Computed values

PBEsol gives silicon substituting for carbon (Si<sub>C</sub>) (site 1 of 2) in zirconium carbide Zr<sub>3</sub>C<sub>2</sub> [#160] (dopant: Si, 25%) (remark: doubtful: the average over energy may be far from the value at the Fermi level itself, and can even change the other way) a density of states within about 0.4 eV of the Fermi level of 0.586 states/eV per atom.

LDA predicts that copper substituting for nickel (Cu<sub>Ni</sub>) (next to 4 Co, 4 Ni and 4 Pt) in Co<sub>3</sub>Pt<sub>2</sub>Ni<sub>3</sub> intermetallic [#115] (biaxial ε<sub>∥</sub> = +0.8% on (001), 8.33% Cu) has a density of states within about 0.4 eV of the Fermi level of 1.315 states/eV per atom, a spin polarisation near the Fermi level of -41.90 %, a net spin moment of the cell of 28.11 μB and a largest spin moment on one atom of 1.632 μB.

r²SCAN+D3(BJ) gives lithium substituting for germanium (Li<sub>Ge</sub>) in MgGePb<sub>2</sub>N<sub>4</sub> [#82] (1-in-4 replacement) a density of states within about 0.4 eV of the Fermi level of 0.214 states/eV per atom.

LDA gives hcp scandium a density of states within about 0.4 eV of the Fermi level of 1.796 states/eV per atom.

PBEsol predicts that neutral zinc on the scandium site (Zn<sub>Sc</sub>) in ScTaReZn intermetallic [#216] (32-atom supercell) has a density of states within about 0.4 eV of the Fermi level of 0.589 states/eV per atom.

PBEsol predicts that rock salt zirconium mononitride has a density of states within about 0.4 eV of the Fermi level of 0.337 states/eV per atom.

PBE predicts that the neutral aluminum vacancy (V<sub>Al</sub>) in Al<sub>2</sub>Pd<sub>3</sub> intermetallic [#139] (25-atom supercell) has a density of states within about 0.4 eV of the Fermi level of 0.383 states/eV per atom.

revPBE gives rutile iridium dioxide a density of states within about 0.4 eV of the Fermi level of 0.496 states/eV per atom.

LDA predicts that cadmium substituting for silver (Cd<sub>Ag</sub>) in LiAg<sub>2</sub>Ga intermetallic [#225] (1-in-16 replacement) has a density of states within about 0.4 eV of the Fermi level of 0.268 states/eV per atom.

PBEsol predicts that Mg<sub>3</sub>PdCu<sub>8</sub> intermetallic [#115] has a density of states within about 0.4 eV of the Fermi level of 0.338 states/eV per atom.

RPBE predicts that the neutral mercury vacancy (V<sub>Hg</sub>) in Cr3Si-type Ti<sub>3</sub>Hg (32-atom supercell) has a density of states within about 0.4 eV of the Fermi level of 1.254 states/eV per atom.

r²SCAN+D3(BJ) gives LiRuIn<sub>2</sub> intermetallic [#225] a density of states within about 0.4 eV of the Fermi level of 0.443 states/eV per atom.

PBEsol gives the neutral nitrogen interstitial (N<sub>i</sub>) in beta-tin silicon [#141] (32-atom supercell) a density of states within about 0.4 eV of the Fermi level of 0.371 states/eV per atom.

PBE gives the neutral calcium vacancy (V<sub>Ca</sub>) in CaGa<sub>2</sub> intermetallic [#194] (24-atom supercell) a density of states within about 0.4 eV of the Fermi level of 0.253 states/eV per atom.

PBEsol gives ordered Sn<sub>0.5</sub>Ge<sub>0.5</sub> [#156] a density of states within about 0.4 eV of the Fermi level of 0.151 states/eV per atom.

PW91 gives fcc titanium a density of states within about 0.4 eV of the Fermi level of 1.630 states/eV per atom.

PBE gives 4H-copper [#194] a density of states within about 0.4 eV of the Fermi level of 0.313 states/eV per atom.

PBE predicts that lead substituting for molybdenum (Pb<sub>Mo</sub>) in WMoGeSi<sub>3</sub> [#99] (1-in-4 replacement) has a density of states within about 0.4 eV of the Fermi level of 0.326 states/eV per atom.

r2SCAN predicts that the tantalum arsenide Ta<sub>5</sub>As<sub>4</sub> [#87] has a density of states within about 0.4 eV of the Fermi level of 0.327 states/eV per atom.

PBEsol gives a neutral monovacancy (V<sub>Co</sub>) in β-cobalt (27-atom supercell) a density of states within about 0.4 eV of the Fermi level of 1.149 states/eV per atom, a spin polarisation near the Fermi level of -63.55 %, a net spin moment of the cell of 42.77 μB and a largest spin moment on one atom of 1.690 μB.

PBEsol gives molybdenum substituting for chromium (Mo<sub>Cr</sub>) in titanium chromium nitride TiCrN<sub>2</sub> [#123] (dopant: Mo, 25%) a density of states within about 0.4 eV of the Fermi level of 0.507 states/eV per atom, a spin polarisation near the Fermi level of 16.84 %, a net spin moment of the cell of 6.545 μB and a largest spin moment on one atom of 2.264 μB.

PBEsol gives neutral lithium on the magnesium site (Li<sub>Mg</sub>) in Li<sub>2</sub>Mg intermetallic [#63] (36-atom supercell) a density of states within about 0.4 eV of the Fermi level of 0.487 states/eV per atom.

r2SCAN predicts that the neutral carbon vacancy (V<sub>C</sub>) (next to 2 Ti and 4 Zr) in ordered Zr<sub>0.5</sub>Ti<sub>0.5</sub>C [#123] (32-atom supercell) has a density of states within about 0.4 eV of the Fermi level of 0.197 states/eV per atom.

r²SCAN+rVV10 predicts that the neutral germanium vacancy (V<sub>Ge</sub>) in GeSb<sub>2</sub>Se<sub>4</sub> [#166] (28-atom supercell) has a density of states within about 0.4 eV of the Fermi level of 0.349 states/eV per atom.